Calculated properties

Hf1 Mo1 Si2 (space group #25)
functional: PBE
density of electronic states g(E) within roughly 0.2 eV on either side of the Fermi level: 0.451 states/eV per atom
mean Fermi speed: 5.412 10⁵ m/s

Ta2Nb2AsP3 (space group Cm), +2.4% biaxial strain in the (010) plane
functional: r2SCAN
density of electronic states g(E) within roughly 0.2 eV on either side of the Fermi level: 0.127 states/eV per atom

δ-Ni5Ga3
functional: PBE
density of electronic states g(E) within roughly 0.2 eV on either side of the Fermi level: 0.467 states/eV per atom

Al1 Br2 P2 Sb1 (space group #10), under 4 GPa
functional: PBEsol+D3(BJ)
density of electronic states g(E) within roughly 0.2 eV on either side of the Fermi level: 0.232 states/eV per atom

Ge1 Ni2 (space group #194), +2% equibiaxial strain in (0001)
functional: PBE
density of electronic states g(E) within roughly 0.2 eV on either side of the Fermi level: 0.646 states/eV per atom
E(ε) − E(0): 10.73 meV atom⁻¹
⟨σ∥⟩ (tension positive): 7.282 GPa

Si6 Ta1 Ti1 V1 (space group #3), -3% equibiaxial strain in (001)
functional: r2SCAN
density of electronic states g(E) within roughly 0.2 eV on either side of the Fermi level: 0.249 states/eV per atom
E(ε) − E(0): 38.12 meV atom⁻¹
⟨σ∥⟩ (tension positive): -15.56 GPa

Ca1 Sb2 Si2 Zr1 (space group #44)
functional: PBEsol
density of electronic states g(E) within roughly 0.2 eV on either side of the Fermi level: 0.583 states/eV per atom

Lu2IrNi (space group Fm-3m)
functional: r2SCAN
density of electronic states g(E) within roughly 0.2 eV on either side of the Fermi level: 0.478 states/eV per atom
mean Fermi speed: 6.620 10⁵ m/s